DFT-r2SCAN predicts that interstitial H near SiO₂ on Si-strained Si₀.₇₅Ge₀.₂₅(110) (9.5-Å depth in Si₀.₇₅Ge₀.₂₅ relative to interface 2, 2 Si first neighbours at q = +1 versus 1 at q = -1) (remark: one site in one model; shallow levels aren't counted) has an energetically favoured charge state with EF at the top of the Si₀.₇₅Ge₀.₂₅ valence band of 1 e and a q (EF at Si₀.₇₅Ge₀.₂₅ CBM) of -1 e.